r2SCAN on r2SCAN+rVV10 geometries predicts that a surface Ru atom (bonded to H, 6 Al and 4 Ru, and to Si of the adsorbate; 0.1 Å above the adsorbate-free surface's top heavy atom; one of 2 alike) beside reacted SiH3(NMe2) (split into C2H7NSi (on Al and Ru) and 2 × H (on Ru)) on RuAl(110) (clean surface) (at a coverage of 1.00/nm²) (remark: other products may be lower) has a ground-state QTAIM charge of Ru of -1.79 e and a Bader charge of Ru with the core hole (hole charge included) of -1.67 e.
r2SCAN on r2SCAN+rVV10 geometries predicts that a surface Ru atom (bonded to 9 Ru, and to Si of the adsorbate; 0.1 Å below the adsorbate-free surface's top heavy atom) beside reacted Si2Cl6 (split into ClSi (on Ru), 3 × Cl (on Ru) and Cl2Si (on Ru)) on uncovered (0001) face of ruthenium (at a coverage of 0.99/nm²) (remark: other products may be lower) has a ground-state QTAIM charge of Ru of -0.31 e and a Bader charge of Ru with the core hole (hole charge included) of -0.58 e.